Simulation summary

| Formula | Space group | Method | Result |
|---|---|---|---|
| Fe$_6$IrSi (iron iridium silicide) | #123 | DFT-r2SCAN | ρλ along the worst axis 9.83 ×10⁻¹⁶ Ω m²; spin polarisation of the current 56 % |
| Sc$_{11}$Si$_{10}$ (scandium silicide) | #139 | DFT-r2SCAN | ρλ along the worst axis 62.2 ×10⁻¹⁶ Ω m² |
| Nb-Rh-Sn compound Nb$_{12}$RhSn$_3$ | #47 | DFT-r2SCAN | ρλ along the worst axis 29.4 ×10⁻¹⁶ Ω m² |
| Sr-Rh-Ga compound SrRhGa$_2$ | #63 | DFT-r2SCAN | ρλ along the worst axis 25.4 ×10⁻¹⁶ Ω m² |
| NiIrCl6 | P-31c | r2SCAN+U+rVV10 | ρλ along the worst axis 61.7 ×10⁻¹⁶ Ω m²; spin polarisation of the current 100 % |
| Zr$_5$Sb$_4$ (zirconium antimonide) | #193 | DFT-r2SCAN | ρλ along the worst axis 26.3 ×10⁻¹⁶ Ω m² |
| Ge$_{13}$Si$_{18}$P | #6 | DFT-r2SCAN | ρλ along the worst axis 510 ×10⁻¹⁶ Ω m² |
| Nb-V-Mo compound NbV$_8$Mo$_3$ | #156 | DFT-r2SCAN | ρλ along the worst axis 20.9 ×10⁻¹⁶ Ω m² |
| Y$_6$Se$_3$S$_2$ | #166 | r2SCAN+rVV10 | ρλ along the worst axis 55.4 ×10⁻¹⁶ Ω m² |
| Nb-Mo compound NbMo | #74 | DFT-r2SCAN | ρλ along the worst axis 8.35 ×10⁻¹⁶ Ω m² |
| Zr$_2$O (zirconium oxide) | #136 | DFT-r2SCAN | ρλ along the worst axis 15.1 ×10⁻¹⁶ Ω m² |
| Ni-Pd-Pt compound Ni$_2$Pd$_5$Pt$_2$ | #12 | DFT-r2SCAN | ρλ along the worst axis 11.6 ×10⁻¹⁶ Ω m²; spin polarisation of the current 16 % |
| Ca$_2$Pt$_4$Ga$_3$Si (calcium platinum gallium silicide) | #115 | DFT-r2SCAN | ρλ along the worst axis 31.7 ×10⁻¹⁶ Ω m² |
| ordered Mg$_{1.5}$Zn$_{3.5}$Pd | #166 | DFT-r2SCAN | ρλ along the worst axis 13.4 ×10⁻¹⁶ Ω m² |
| SrCe$_2$PuAs$_4$ (strontium cerium plutonium arsenide) | #10 | r2SCAN+rVV10 | ρλ along the worst axis 330 ×10⁻¹⁶ Ω m²; spin polarisation of the current 93 % |
| Ni$_3$IrTe$_8$ (nickel iridium telluride) | #12 | r2SCAN+rVV10 | ρλ along the worst axis 29.3 ×10⁻¹⁶ Ω m² |
| Y$_6$Sn$_2$SbTe$_3$ | #12 | r2SCAN+rVV10 | ρλ along the worst axis 46.6 ×10⁻¹⁶ Ω m² |
| ordered YCu$_2$Ga$_{0.5}$Al$_{1.5}$ | #115 | DFT-r2SCAN | ρλ along the worst axis 15.5 ×10⁻¹⁶ Ω m² |
| U-Ni compound UNi$_2$ | #194 | DFT-r2SCAN | ρλ along the worst axis 35.9 ×10⁻¹⁶ Ω m² |
| Sc-Ru-Pd-In compound Sc$_3$Ru$_2$PdIn$_3$ | #189 | DFT-r2SCAN | ρλ along the worst axis 18.3 ×10⁻¹⁶ Ω m² |
| Y-Mg-Ni compound YMgNi$_2$ | #38 | DFT-r2SCAN | ρλ along the worst axis 31.0 ×10⁻¹⁶ Ω m² |
| Ag-Ga-Al compound Ag$_6$Ga$_5$Al | #12 | DFT-r2SCAN | ρλ along the worst axis 12.8 ×10⁻¹⁶ Ω m² |
| IrBi4 | R-3m | r2SCAN+rVV10 | ρλ along the worst axis 94.6 ×10⁻¹⁶ Ω m² |
| Sc6SnAs2S3 | C2/m | DFT-r2SCAN | ρλ along the worst axis 22.8 ×10⁻¹⁶ Ω m² |
| YScNiCu | Amm2 | DFT-r2SCAN | ρλ along the worst axis 24.9 ×10⁻¹⁶ Ω m² |
| Mn5In3O12 | P1 | r2SCAN+U | ρλ along the worst axis 227 ×10⁻¹⁶ Ω m²; spin polarisation of the current 100 % |
| BaPt2As2 | P21/m | DFT-r2SCAN | ρλ along the worst axis 51.8 ×10⁻¹⁶ Ω m² |
| Y-Ru-Ga compound Y$_3$Ru$_4$Ga$_4$ | #71 | DFT-r2SCAN | ρλ along the worst axis 44.6 ×10⁻¹⁶ Ω m²; spin polarisation of the current 2 % |
| Y$_3$AlSe$_2$ (yttrium aluminum selenide) | #71 | r2SCAN+rVV10 | ρλ along the worst axis 47.8 ×10⁻¹⁶ Ω m² |
| Mg-Au-Ga compound Mg$_5$AuGa$_2$ | #55 | DFT-r2SCAN | ρλ along the worst axis 15.4 ×10⁻¹⁶ Ω m² |
| W-Mo-Al compound WMo$_2$Al$_8$ | #12 | DFT-r2SCAN | ρλ along the worst axis 410 ×10⁻¹⁶ Ω m² |
| Mg-Au-Zn compound Mg$_5$AuZn$_2$ | #140 | DFT-r2SCAN | ρλ along the worst axis 17.2 ×10⁻¹⁶ Ω m² |